Simulation summary

Calculations on interstitial H near the interfaces of the HfO2/SiO2 stack on Si(001) (0.7 Å into the Si from interface 1, the upper (001) face of Si against SiO2, bonded to 2 Si at charge +1, bonded to 1 Si at charge -1) with TASK (remark: one site in one model; shallow levels aren't counted) yield a stable defect charge at E_F − E_V = 0, with E_V that of Si of 1 e and a stable charge q with the Fermi energy at the bottom of the Si conduction band of -1 e.
With HISS, we obtain for a Si vacancy with added H near the interface of SiO2 on Si(001) (model 3) (3.4 Å into the Si from interface 1) (remark: one site in one model; shallow levels aren't counted; includes a wider rearrangement of the stack) a stable defect charge at E_F − E_V = 0, with E_V that of Si of 1 e and a stable charge q with the Fermi energy at the bottom of the Si conduction band of -1 e.
With r2SCAN, we obtain for the oxygen–nitrogen-vacancy complex in the vicinity of the Si(001)–Si3N4 interface (0.1 Å into the Si from interface 1) (remark: one site in one model; shallow levels aren't counted) a stable defect charge at E_F − E_V = 0, with E_V that of Si of 1 e and a stable charge q with the Fermi energy at the bottom of the Si conduction band of 0.00 e.
With HSE06, we obtain for interstitial H in the Si4O5N2/Si(001) interface region (0.4 Å into the Si from interface 2, bonded to 1 Si at charge +1, bonded to 1 Si at charge -1) (remark: one site in one model; shallow levels aren't counted) a stable defect charge at E_F − E_V = 0, with E_V that of Si of 1 e and a stable charge q with the Fermi energy at the bottom of the Si conduction band of -1 e.